DFT results

r2SCAN+rVV10 gives a free-standing (110) film of 6 cation layers cut from non-polar orthorhombic (Pbcn) Hf0.5Zr0.5O2 (indexed on a 5.0 × 5.7 × 5.2 Å cell, Hf and Zr in alternate planes, bare) (remark: not checked against measurements) a ⟨dM–O⟩ for surface μ_2-O of 2.00 angstrom, an average Bader charge on surface O atoms bonded to 2 cations of -1.25 e, a ⟨dM–O⟩ for surface μ_3-O of 2.09 angstrom and an average Bader charge on surface O atoms bonded to 3 cations of -1.35 e.
PBE0-D3(BJ)//ωB97M-V gives the gas-phase reaction AsH2(iPr) → AsH + C3H8 (remark: not checked against measurements; the products need a change of spin) an enthalpy of activation at 298 K (one step) of 195.5 kJ mol⁻¹.
rev-vdW-DF2//r2SCAN+rVV10 predicts that the etch step (*N)2(*NH)Si(OH) + HF(g) → (*N)2SiF(OH)···*NH2 (HF adding across the Si-N back bond (to *NH)) on (0001) surface of β-Si3N4 terminated by NH2 (6.0 nm⁻²) and NH (6.0 nm⁻²) (in-plane cell area of 1.50 nm²) (remark: r2SCAN+rVV10 missed its lab check on barriers; a higher saddle may lie on the way) has an activation energy from the adsorbed state of 1.27 eV, an ETS (relative to separated reactants) of 0.58 eV and a backward activation energy Ea,b of 0.18 eV.
LAK on r2SCAN geometries predicts that a Zn atom (bonded to 3 O; 3.10 Å from the defect) at an O vacancy (charge 0; the missing O was bonded to 1 In and 2 Ga; nearest metals Ga at 1.5 Å, Ga at 1.6 Å, In at 2.3 Å, Zn at 3.1 Å and Ga at 3.4 Å) in amorphous multicomponent oxide with In, Ga and Zn cations in a mole ratio of 1:1:2 (remark: such values missed their lab check; a learned potential made the glass) has a ⁶⁷Zn NQCC (C_Q) of 54.0 MHz.